Simulation summary

At the r2SCAN meta-GGA level, monoclinic FeNi5 [P2/m, No. 10] shows an a of 3.507 Å, a length of lattice vector b of 3.513 Å, a c-axis length of 5.507 Å, a volumetric mass density of 9.018 g cm⁻³, an avg. NN distance r_NN of 2.457 Å and an average bond length from Fe to its 12 closest atoms of 2.473 Å.
According to MVS, a (110) slab of tetragonal NaAlSe2 [I-42d, No. 122] (film 9.4 angstroms in thickness) has a VBM depth below vacuum of 6.06 eV.
According to r2SCAN meta-GGA, a (010) slab of orthorhombic Sc7Rh2Se2 [Imm2, No. 44] (film 21.0 angstroms in thickness) has a surface energy of 1.85 J/m2.
According to HSE06 hybrid DFT, a (101) slab of tetragonal CoNi4Cu [P4/mmm, No. 123] (film 4.8 angstroms in thickness) has a computed bandgap energy of 0.00 eV.